Crystal  Space group  System  Functional  Remark  Result
5-cation-layer unsupported (110) slab of polar Pmn2_1 HfO$_{2}$  -  Miller indices referred to a 3.4 × 5.1 × 3.8 Å cell, 1 HF adsorbed per 47 Å² surface cell on each side  r2SCAN+rVV10  not checked against measurements  interlayer relaxation between cation layers 1 and 2 relative to the bulk (numbered from the surface, averaged over both faces) -0.7 %; interlayer relaxation between cation layers 2 and 3 relative to the bulk (numbered from the surface, averaged over both faces) 0.3 %
one F atom on free-standing monolayer h-BN with a four-atom hole (one N and its three neighbours) whose 6 rim atoms are replaced by O  -  at its landing spot on the sheet  r2SCAN+rVV10  -  distance from the midplane of the sheet 1.75 Å; Bader charge on F -0.85 e; magnetic moment in the PAW sphere of F 0.01 μB; shortest distance between the guest F and the B atoms of the sheet 1.40 Å; maximum displacement of the membrane atoms 0.68 Å; total m$_{spin}$ 1 μ_B
reactant complex of the gas-phase reaction Si(CH3)2(N(CH3)2)2 + Si(O)(OSiH3)2 → Si(CH3)2(N(CH3)2)(OSi(OSiH3)2(N(CH3)2))  -  singlet; second reactant: a molecular model of a silanone, which is an Si=O; surface modeled: silica  PBE0-D3(BJ)//ωB97X-D3(BJ)  not checked against measurements  enthalpy minus the summed enthalpies of the isolated reactants, all at 298 K -179.2 kJ/mol
L10 PdZn  P4/mmm  -  HSE06  not checked against measurements  a-axis ρ₀λ figure of merit in the constant-mean-free-path approximation 15.0 ×10⁻¹⁶ Ω m²; ρ₀λ product along c (constant mean free path approximation) 7.25 ×10⁻¹⁶ Ω m²; (ρ₀λ)_avg, average over transport directions, constant mean free path 11.1 ×10⁻¹⁶ Ω m²
gas-phase ion-pair formation e⁻ + SiF3(NHtBu) → SiF2(NHtBu)⁺ + F⁻ + e⁻  -  -  PBE0-D3(BJ)//ωB97X-D3(BJ)  not checked against measurements  thermochemical threshold E$_{th}$(0 K) 10.63 eV
defect complex of an oxygen vacancy and an added nitrogen atom near the a-Al$_{2}$O$_{3}$/a-InGaZnO$_{4}$ heterointerface  -  in the amorphous Al$_{2}$O$_{3}$, 1.4 Å away from interface 2  HSE06  one site in one model  spin-only total magnetic moment of the supercell, charge state -1 0.00 μ_B; nearest-neighbour distance of the N atom (N–Al), q = -1 1.801 Å; intrinsic atomic orbital charge, N atom, q = -1 -1.15 e
complex formed between NbCl$_{5}$ and CH$_{3}$ prior to the gas-phase abstraction yielding NbCl$_{4}$ and CH$_{3}$Cl  -  doublet spin state  r2SCAN-D4//ωB97X-D3(BJ)  not checked against measurements  enthalpy minus the summed enthalpies of the isolated reactants, all at 298 K -18.8 kJ/mol
sphalerite-type GaN with Zn and Hf occupying 25% and 25% of the cation sublattice, respectively  -  relaxed lattice parameters and positions (zero stress), one Ga$_{24}$Zn$_{12}$Hf$_{12}$N$_{48}$ SQS, no configurational averaging  HSE06 on r2SCAN+rVV10 geometries  not checked against measurements  valence-band maximum relative to that of the wurtzite phase, aligned at the anions -0.07 eV; ΔE$_{c}$ relative to wurtzite (anion-aligned) -0.20 eV